- the gas-phase dissociation SiHFI2 → SiHFI + I: r²SCAN-D4//ωB97X-D3(BJ) (remark: not checked against measurements) bond dissociation energy at 0 K 3.06 eV
- gas-phase dissociation Mo(cod)(CO)4 → Mo(cod)(CO)3 + CO, cod: 1,5-cyclooctadiene: ωB97M-V//ωB97X-D3(BJ) (remark: not checked against measurements) bond dissociation energy at 0 K 1.51 eV
- the gas-phase dissociation ZnEt(NMe2) → ZnEt + NMe2: r²SCAN-D4//ωB97X-D3(BJ) (remark: not checked against measurements) bond dissociation energy at 0 K 2.68 eV
- gas-phase dissociation MoCl2(PMe3) → MoCl(PMe3) + Cl: ωB97M-V//ωB97X-D3(BJ) (remark: not checked against measurements) bond dissociation energy at 0 K 4.13 eV
- removal of one iodine atom from an isolated TeI₃ molecule to leave TeI₂: ωB97M-V//ωB97X-D3(BJ) (remark: not checked against measurements) bond dissociation energy at 0 K 0.41 eV
- gas-phase dissociation Rh(C5Me5)(C2H4) → Rh(C5Me5) + C2H4: r²SCAN-D4//ωB97X-D3(BJ) (remark: not checked against measurements) bond dissociation energy at 0 K 2.28 eV
- removal of one fluorine atom from an isolated HfF₃(OH) molecule to leave HfF₂(OH): B2GP-PLYP-D3(BJ)//ωB97X-D3(BJ) (remark: not checked against measurements) bond dissociation energy at 0 K 6.93 eV
- the gas-phase dissociation GeH2(CF3) → GeH(CF3) + H: PBE0-D3(BJ)//ωB97X-D3(BJ) (remark: not checked against measurements) bond dissociation energy at 0 K 2.32 eV
- the gas-phase dissociation Nb(NMe2) → Nb + NMe2: B2GP-PLYP-D3(BJ)//ωB97X-D3(BJ) (remark: not checked against measurements) bond dissociation energy at 0 K 3.58 eV
- Mo(OH)₃ → Mo(OH)₂ + OH (gas phase): B2GP-PLYP-D3(BJ)//ωB97X-D3(BJ) (remark: not checked against measurements) bond dissociation energy at 0 K 4.47 eV
- removal of one chlorine atom from an isolated AlCl₂(SH) molecule to leave AlCl(SH): r²SCAN-D4//ωB97X-D3(BJ) (remark: not checked against measurements) bond dissociation energy at 0 K 4.89 eV
- the gas-phase dissociation GaBr3(SMe2) → GaBr3 + Me2S: B2GP-PLYP-D3(BJ)//ωB97X-D3(BJ) (remark: not checked against measurements) bond dissociation energy at 0 K 1.19 eV
- Ir(CO)(N₂) → Ir(N₂) + CO (gas phase): B2GP-PLYP-D3(BJ)//ωB97X-D3(BJ) (remark: not checked against measurements) bond dissociation energy at 0 K 3.01 eV
- gas-phase dissociation SiMe2F(NHSiMe3) → SiMe2(NHSiMe3) + F: B2GP-PLYP-D3(BJ)//ωB97X-D3(BJ) (remark: not checked against measurements) bond dissociation energy at 0 K 6.88 eV
- the gas-phase dissociation IrCp(C2H4)2 → Ir(C2H4)2 + Cp: r²SCAN-D4//ωB97X-D3(BJ) (remark: not checked against measurements) bond dissociation energy at 0 K 3.57 eV
- Mo(C₂H₄)(CO)₂ → Mo(CO)₂ + C₂H₄ (gas phase): CCSD(T)//ωB97X-D3(BJ) (remark: not checked against measurements; some of this molecule's thresholds have a large triples correction; a ground state's spin is unsure) bond dissociation energy at 0 K 1.98 eV